DFT results

| Crystal | Space group | Case | measured | Theory | Remark | Result |
|---|---|---|---|---|---|---|
| cubic RuCuZn2 | Fm-3m | - | - | DFT (r2SCAN) | - | lattice constant a 5.905 Å; density 9.529 g/cm³; mean distance to the nearest neighbour 2.557 Å; shortest distance between two atoms 2.557 Å |
| monoclinic BaAg2SnS2Se2 | C2 | - | - | PET-OMat-S+D3(BJ) (machine-learned potential) | - | volume 26 Å³/atom |
| tetragonal Pt2CuAl | P4/mmm | Ni_Cu defect, site fraction 1/8 | - | optB88-vdW | - | density of states within about 0.4 eV of the Fermi level 0.304 states/eV per atom |
| monoclinic lead sulphide | P21/m | Al_Pb defect (6-fold site), site fraction 1/16 | undoped PbS (Fm-3m): band gap 0.41 eV (bulk) | DFT-PBEsol | - | calculated widest gap near the Fermi level 0.549 eV; calculated gap between filled and empty levels 0.000 eV |
| tetragonal InAl2NP2 | I-4m2 | - | - | MACE-MPA-0+D3(BJ) (machine-learned potential) | - | lowest optical phonon at the zone centre (negative if imaginary) 75.03 cm⁻¹ |
| tetragonal V5MoFe4 | P4/mmm | (110) surface plane, 4.1 Å slab | - | DFT (r2SCAN) | doubtful | net magnetic moment 0.0 μB/atom |
| trigonal Sn5Ge7 | P3 | In_Sn defect (next to 1 Ge and 3 Sn), site fraction 1/15 | - | DFT (r2SCAN) | - | substitution energy 0.2 eV |
| FePd2O6 | - | sheet | - | DFT (LDA) | - | density of states within about 0.4 eV of the Fermi level 0.420 states/eV per atom; spin polarisation near the Fermi level -96.11 %; largest spin moment on one atom 1.734 μB |
| V12MnAl3 | Pmmm | neutral V vacancy (site 1 of 5), 32-atom cell, from the pure elements | - | PET-OMAD-S (machine-learned potential) | - | formation energy 2.8 eV |
| BeCdHgS3 | P3m1 | - | - | DFT-PBEsol | - | formation energy -0.5 eV/atom |
| monoclinic Ba3CuIn | C2/m | (010) surface plane, 8.6 Å slab | - | vdW-DF-cx | - | work function 0.5 eV |
| SnZrO3 | R-3 | sheet, 3 layers | - | TASK | - | mean electron effective mass 1.90 m_e |
| monoclinic Co5NiAl6 | P2/m | (100) surface plane, 6.0 Å slab | - | hybrid DFT (HSE06) | - | work function 4.8 eV |
| monoclinic K2H2MnOF5 | P21/m | neutral V_F defect (next to 1 H and 1 Mn), 44-atom simulation cell | - | hybrid DFT (HSE06) | not the ground state; doubtful: the result may owe much to the strain of another method's geometry | calculated widest gap near the Fermi level 1.414 eV; calculated gap between filled and empty levels 0.539 eV |
| orthorhombic La3FeC3 | Cmcm | (110) surface plane, 13.4 Å slab | - | DFT (r2SCAN) | doubtful | surface energy 1.5 J/m2 |
| TaS2 | - | sheet | - | DFT (r2SCAN) | - | density of states within about 0.4 eV of the Fermi level 0.469 states/eV per atom |
| rhombohedral InSnI3 | R-3 | (0001) surface plane, 7.8 Å slab | - | DFT-PBEsol | - | ionization energy 4.7 eV |
| tetragonal BeAg2SiS4 | I-4 | B_Si defect, site fraction 1/5 | - | r2SCAN+SOC | - | substitution energy 2.0 eV |
| rhombohedral K2Na2HgAs2 | R-3m | (11-20) surface plane, 10.6 Å slab | - | HSE03 | doubtful: it includes the strain energy of another functional's geometry | surface energy 0.3 J/m2 |
| wolframite-type scandium tantalate | P2/c | Se_Sc defect, site fraction 1/4 | - | DFT (LDA) | doubtful: it includes the strain energy of another functional's geometry | substitution energy 10.2 eV |
| cubic cesium hexachloroselenate | Fm-3m | - | - | DD-r2SCANH | - | calculated widest gap near the Fermi level 4.811 eV; calculated gap between filled and empty levels 4.811 eV |
| Lu2Cu2In | P4/mbm | - | - | BEEF-vdW | - | density of states within about 0.2 eV of the Fermi level 0.725 states/eV per atom |
| SrCuO6I | P312 | - | - | DFT-PBEsol | - | lowest optical phonon at the zone centre (negative if imaginary) 120.9 cm⁻¹ |
| Y4CuIn | P21/m | (001) surface, 8.4 Å film | - | DFT-PBEsol | - | surface energy 1.2 J/m2 |
| tetragonal ordered Zr0.8Ti0.2N | I4/m | (110) surface plane, 15.1 Å slab | - | r2SCAN+SOC | - | calculated band gap 0.0 eV |
| trigonal Ti4CSb2P | P-3m1 | As_Sb defect, site fraction 1/8 | - | DFT (r2SCAN) | - | lattice constant a 3.406 Å; lattice constant c 12.91 Å; mean distance from the doped site to its 6 nearest neighbours 2.726 Å; change in volume per atom -1.278 % |
| rhombohedral Al2NP | R3m | (11-20) surface plane, 6.9 Å slab | - | hybrid DFT (HSE06) | - | calculated smallest direct gap 2.241 eV |
| Mg2C3 | Pnnm | Re substituting for Mg, 12.5% Re | - | TASK | - | net spin moment of the cell 1 μB; largest spin moment on one atom 0.579 μB |
| Mg3Sc12Zr | P4/mmm | - | - | N12 | - | density of states within about 0.4 eV of the Fermi level 1.690 states/eV per atom |
| Cs2PtF4BrCl | I4mm | - | - | DFT (r2SCAN) | doubtful: the cell and its end members may not have kept one structure | energy of mixing from Cs2PtF4Cl2 and Cs2PtF4Br2 in the I4/mmm structure 0.815 meV/atom |
| Mg3Rh2Zn4 | C2/m | (100) surface, 8.3 Å film | - | HSE12s | - | work function 3.7 eV |
| VMnRuCo | F-43m | (110) surface, 6.2 Å film | - | r2SCAN+rVV10 | doubtful | net magnetic moment 1.0 μB/atom |